LiBeAs (R3m, No. 160) was studied in r²SCAN, where its net magnetic moment equals 0.00 μB/atom.
Within GGA-PBEsol, TiCoH₃ (Cmcm, No. 63) (remark: the magnetic order is undecided) is found to have a net magnetic moment of 0.07 μB/atom.
V3B2S2 (P-3m1) was studied in GGA-PBE, where its bulk modulus equals 204 GPa.
BePtBr₄ (C2/c, No. 15) was studied in HSE06+D3, where its calculated least direct gap equals 2.95 eV, its calculated band gap with spin-orbit coupling equals 2.81 eV, its density equals 5.63 g/cm³ and its energy above competing phases equals 47 meV/atom.